[MACE-MPA-0 (machine-learned potential)] ScNi6AsP3 (P-6m2) (remark: without LO-TO splitting): highest phonon wavenumber at q = 0 (without LO–TO splitting) = 354 1/cm
[LDA (VWN)] YHf2Ta (Pmm2): electronic density of states near the Fermi level (within about 0.2 eV) = 1.020 states/eV per atom, mean Fermi velocity ⟨vF⟩ = 2.646 10⁵ m/s
[HSE06@PBE] K4P3Br3 (Cm): computed minimum direct band gap = 2.667 eV
[DFT (LDA)] CaAg (Cmcm), -0.5% (001) biaxial strain: electronic density of states near the Fermi level (within about 0.2 eV) = 0.569 states/eV per atom, mean Fermi velocity ⟨vF⟩ = 5.645 10⁵ m/s
[PBE+D3(BJ)] calcium nitride fluoride (P-3m1) (remark: doubtful): hole eff. mass (directional harmonic avg.) = 1.284 mₑ
[PET-OMAD-S (machine-learned potential)] Mg4PBr5 (P-62m): elastic constant C44 = 15.86 GPa, Poisson's ratio from the Hill-averaged bulk and shear moduli = 0.349, polycrystalline longitudinal sound velocity = 3.695 km s⁻¹, vt (polycrystal) = 1.777 km s⁻¹, ΘD (elastic) = 196.1 K
[vdW-DF-C09] CuZn2O3 (P3m1): electronic density of states near the Fermi level (within about 0.2 eV) = 0.496 states/eV per atom
[revTPSS] CdBi2O6 (P4_2/mnm), at the lattice parameters of ZnBi2O6 (remark: doubtful): electronic density of states near the Fermi level (within about 0.4 eV) = 0.101 states/eV per atom
[rev-vdW-DF2] MoCo2 (Fd-3m), +2.4% (001) biaxial strain: magnetization M = 0.45 μB per atom
[DFT (PBEsol)] Mo3Ru6Co (P3m1), -1.5% (0001) biaxial strain: electronic density of states near the Fermi level (within about 0.2 eV) = 0.985 states/eV per atom, spin polarisation near the Fermi level = 1.29 %, max. atomic spin moment ms = 1.277 μ_B, strain energy = 12.00 meV atom⁻¹, avg. in-plane stress (+ = tension) = -9.591 GPa
[DFT (PBEsol)] magnesium metasilicate (C2/m), -1% (001) biaxial strain: electron effective mass m* = 0.39 mₑ
[DFT (PBE)] FeCoW2O8 (P2): E_form = -1.74 eV per atom
[PBE+D3] In2SSeTe (R3m): electronic density of states near the Fermi level (within about 0.2 eV) = 0.261 states/eV per atom
[WC] In6AlP4As3 (R3m): computed bandgap = 0.24 eV
[DFT (PBEsol)] HfTi3O8 (Cmmm): cell volume per atom = 9.5 Å³/atom
[DFT (r2SCAN)] Sn2SiC (Cm): theoretical density = 5.825 g/cm3, average nearest-neighbour interatomic distance = 2.198 angstrom, lattice parameter along the a axis = 17.49 angstrom, b-axis lattice constant = 3.220 angstrom, unit-cell parameter c = 5.670 angstrom, conventional-cell β = 97.72 °